Simulation summary

GGA-PBEsol gives magnesium replacing aluminum (site 2 of 3) in orthorhombic InAl6N7 [Imm2] (16.7% Mg) (remark: doubtful: the moment doesn't fit the electron count, so bands are partly filled on this k-mesh) a net spin magnetization integrated over the cell of 0.898 μB and a maximum site-projected spin moment of 0.341 μB.

r2SCAN+D3(BJ) predicts that a neutral missing hafnium atom in rhombohedral HfZrVS6 [R3] (36-atom cell) has a net spin magnetization integrated over the cell of 0.000 μB and a maximum site-projected spin moment of 0.000 μB.